{"compound": "gas-phase reaction Mo(C4H6)(CO)4 → Mo(CO)4 + butadiene", "system": "C4H6: butadiene", "method": "PBE0-D3(BJ)", "min. d(Mo-C) to the dissociating ligand, reactant structure [angstrom]": 2.304, "longest Mo-C(leaving ligand) distance in the reactant geometry [angstrom]": 2.425, "total bond order to the leaving ligand (Wiberg-Mayer analysis)": 1.22, "q_Bader(LG), reactant (LG = leaving group) [e]": -0.23, "electronic bond dissociation energy without fragment relaxation [kJ/mol]": 316}